Q: What does PBE give for BSiV (Cmcm, No. 63)?
A: The magnetization M is 0.00 Bohr magnetons per atom.

Q: What does PBE give for Ba2MgTeO6 (Fm-3m)?
A: The ρ_calc is 6.26 g/cm3, the decomposition energy ΔEd (compound minus competing phases) is -56 meV/atom and the energy of cohesion is 4.89 eV atom⁻¹.